{"formula": "amorphous SiOCN with 11% H (modelled as Si40O40N18C10H14)", "case": "reaction Si-C + HF → Si-F + H-C of one molecule with one Si-C bond, at one 1.98 Å bond picked for a low product, with the attacked Si bonded to 3 O and 1 C, and the leaving C to 2 H and 2 Si at angles of 101°, 102° and 140° to the bond, before the molecule comes", "xc": "r2SCAN+rVV10", "remark": "the glass is a bond-switching model", "Bader charge on Si at the site of attack [e]": 3.09, "Bader charge on the leaving C atom [e]": -1.33}
{"formula": "porous carbon-doped oxide (SiCOH) with a methyl-to-silicon ratio of 2:3 (Si27C18O45H54 supercell)", "case": "reaction Si-O + HBr → Si-Br + H-O of one molecule with one Si-O bond, at one 1.64 Å bond picked for a low transition state, with the attacked Si bonded to 3 O and 1 C, and the leaving O to 2 Si at an angle of 128° to the bond, before the molecule comes", "xc": "r2SCAN+rVV10", "remark": "the glass is a bond-switching model", "Bader charge on Si at the site of attack [e]": 3.14, "Bader charge on the leaving O atom [e]": -1.64}
{"formula": "amorphous hydrogenated silicon carbonitride (a-SiCN:H) containing 39 at.% hydrogen (Si36N22C28H54 model)", "case": "reaction Si-H + H2S → Si-SH + H2 of one molecule with one Si-H bond, at one 1.49 Å bond picked as typical, with the attacked Si bonded to H at 1.49, N at 1.73, N at 1.78 and C at 1.95 Å, and the leaving H to 1 Si, before the molecule comes", "xc": "r2SCAN+rVV10", "remark": "the glass is a bond-switching model", "Bader charge on Si at the site of attack [e]": 2.88, "Bader charge on the leaving H atom [e]": -0.68}
{"formula": "hydrogenated amorphous silicon carbide (a-SiC:H, 42 at.% H, Si40C44H60 cell)", "case": "reaction Si-H + H2 → Si-H + H2 of one molecule with one Si-H bond, at one 1.5 Å bond picked as typical, with the attacked Si bonded to 1 H and 3 C, and the leaving H to 1 Si, at the transition state", "xc": "r2SCAN+rVV10", "remark": "the glass is a bond-switching model; other bonds change too", "Bader charge on Si at the site of attack [e]": 2.68, "Bader charge on the leaving H atom [e]": -0.45, "AIM charge on the attacking hydrogen atom from the reactant molecule [e]": -0.39, "Bader charge of the transferred hydrogen [e]": 0.08}